RbSnH in P21/m by HLE17 → electron effective mass 0.20 electron masses
MgZrNi₂ in Fm3̄m by vdW-DF2 → density of states within about 0.2 eV of the Fermi level 0.743 states/eV per atom, mean Fermi velocity 4.415 10⁵ m/s
RhIn2 in I4/mcm by GGA-PBEsol → volume 19.5 Å³ per atom
NbPdZn2 in P4/mmm by HSE → elastic constant C13 139.8 GPa, elastic constant C33 150.1 GPa, elastic constant C44 105.6 GPa, Poisson's ratio (Hill average) 0.349, longitudinal speed of sound in a polycrystal 4.862 km/s, transverse speed of sound in a polycrystal 2.340 km/s